* amorphous ternary oxide containing indium and zinc in a mole ratio of 1 to 2, Zn atom (bonded to 4 O at 1.91 to 2.09 Å), quenched structure 3, no defects: HSE06 on r2SCAN geometries (remark: such values missed their lab check; a learned potential made the glass) quadrupole coupling C_Q of ⁶⁷Zn 26.8 MHz
* amorphous ternary oxide containing indium and zinc in a mole ratio of 1 to 3, Zn atom (bonded to 4 O; 2.44 Å from the defect) at interstitial H (charge -1; as H on metal; nearest metals Zn at 1.7 Å, Zn at 1.8 Å, Zn at 2.4 Å, Zn at 3.0 Å and Zn at 3.3 Å): r2SCAN (remark: not checked against measurements; a learned potential made the glass; it may ionize in a larger cell; usually not the lowest form at this charge; without the cell's charged background, about 0.2 eV higher per unit of positive charge; with the core hole its sign may differ) initial-state Zn 1s binding-energy shift (relative to its element's mean in the defect-free film) 0.02 eV, initial-state Zn 1s binding-energy shift (relative to the same atom without the defect) 0.08 eV